{"compound": "Ta4NbC5", "space_group": "R-3m", "system": "Si substituting for C (site 2 of 3), 1 in 20", "method": "r2SCAN meta-GGA", "remark": "doubtful: it includes the strain energy of another functional's geometry", "energy of substitution [eV]": 3.85}
{"compound": "MoS2Se2W", "space_group": "P3m1, #156", "system": "As_Se (next to 3 Mo), 1/8 substitution", "method": "MACE-MPA-0+D3(BJ) (machine-learned potential)", "energy of substitution [eV]": 1.32}
{"compound": "Al3Zn", "space_group": "Pm-3m", "system": "Cd substituting for Al, 1 in 24", "method": "PET-OMat-S (machine-learned potential)", "energy of substitution [eV]": 0.39}
{"compound": "Fe2Si (diiron silicide)", "space_group": "I4/mmm, #139", "system": "Ga_Si, 1/9 substitution", "method": "GGA-PBEsol", "energy of substitution [eV]": 1.04}
{"compound": "ZnGePAs", "space_group": "R3m", "system": "Al substituting for Zn, 1 in 7", "method": "PET-MAD-S 1.6 (machine-learned potential)", "energy of substitution [eV]": -0.59}
{"compound": "CsCl-type HgLa", "space_group": "Pm-3m, #221", "system": "Sc_La, 1/16 substitution", "method": "PET-OMAD-S (machine-learned potential)", "energy of substitution [eV]": 0.50}
{"compound": "GeSiW", "space_group": "I4mm, #107", "system": "As_Ge, 1/9 substitution", "method": "PET-MAD-S 1.6 (machine-learned potential)", "energy of substitution [eV]": 0.28}
{"compound": "ordered AlP0.25As0.75", "space_group": "Amm2, #38", "system": "Sn_As (site 2 of 2), 1/12 substitution", "method": "SevenNet-0 (machine-learned potential)", "energy of substitution [eV]": 1.61}
{"compound": "δ′-Ti2N", "space_group": "I41/amd", "system": "C substituting for N, 1 in 10", "method": "GGA-PBEsol", "energy of substitution [eV]": 2.27}
{"compound": "Li6Pb2Pt", "space_group": "P-62m, #189", "system": "Sb_Pb, 1/6 substitution", "method": "DFT-LDA", "remark": "doubtful", "energy of substitution [eV]": -0.82}
{"compound": "ordered Mg0.5Zn0.5O", "space_group": "P3m1, #156", "system": "P_O (next to 3 Mg and 1 Zn), 1/18 substitution", "method": "SevenNet-l3i5 (machine-learned potential)", "energy of substitution [eV]": 6.02}
{"compound": "Cd2O8SSe", "space_group": "Pm, #6", "system": "Ag_Cd (site 2 of 2), 1/4 substitution", "method": "GGA-PBE", "energy of substitution [eV]": 2.89}
{"compound": "Cs2PtC2", "space_group": "P-3m1", "system": "Au substituting for Pt, 1 in 6", "method": "GGA-PBE", "remark": "doubtful: it includes the strain energy of another functional's geometry", "energy of substitution [eV]": 1.03}
{"compound": "GaInSSe", "space_group": "R3m, #160", "system": "As_Se, 1/7 substitution", "method": "PBE+D3(BJ)", "energy of substitution [eV]": 1.41}
{"compound": "PdZnAl4", "space_group": "I222", "system": "In substituting for Zn, under -1.2% of biaxial strain in the (100) plane, 1 in 4", "method": "PET-OMAD-S (machine-learned potential)", "energy of substitution [eV]": 1.21}
{"compound": "Bi2Sb4Se2Te7", "space_group": "P1, #1", "system": "Hf_Bi (next to 2 Se and 4 Te), 1/4 substitution", "method": "GGA-PBEsol", "remark": "doubtful", "energy of substitution [eV]": -1.42}
{"compound": "PtS2Se2Sn", "space_group": "P3m1, #156", "system": "Nb_Sn, 1/4 substitution", "method": "DFT-LDA", "remark": "doubtful: it includes the strain energy of another functional's geometry", "energy of substitution [eV]": -1.39}
{"compound": "ordered RuGe0.25Si0.75", "space_group": "R3, #146", "system": "Mn_Ru (next to 1 Ge, 6 Ru and 6 Si), 1/16 substitution", "method": "PET-OMat-S+D3(BJ) (machine-learned potential)", "energy of substitution [eV]": 0.43}
{"compound": "gamma-N3Nb4", "space_group": "I4/mmm, #139", "system": "O_N (site 1 of 2), 1/15 substitution", "method": "MACE-MPA-0 (machine-learned potential)", "energy of substitution [eV]": -0.48}
{"compound": "S3SeTiZr", "space_group": "P3m1, #156", "system": "Hf_Zr, 1/4 substitution", "method": "r2SCAN+rVV10", "remark": "doubtful: it includes the strain energy of another functional's geometry", "energy of substitution [eV]": -0.10}
{"compound": "CrMo3S4Se4", "space_group": "P3m1, #156", "system": "Ta_Mo (next to 6 S), 1/9 substitution", "method": "rVV10", "energy of substitution [eV]": -0.73}
{"compound": "ordered Bi2S1.5Te1.5", "space_group": "Cm, #8", "system": "Se_S (site 1 of 3), 1/9 substitution", "method": "r2SCAN+rVV10", "remark": "doubtful: it includes the strain energy of another functional's geometry", "energy of substitution [eV]": 0.12}
{"compound": "PdSnTh", "space_group": "F-43m, #216", "system": "La_Th, 1/8 substitution", "method": "r2SCAN meta-GGA", "energy of substitution [eV]": 0.21}
{"compound": "AlInS3", "space_group": "R32, #155", "system": "Zn_Al, 1/6 substitution", "method": "GGA-PBEsol", "energy of substitution [eV]": 2.39}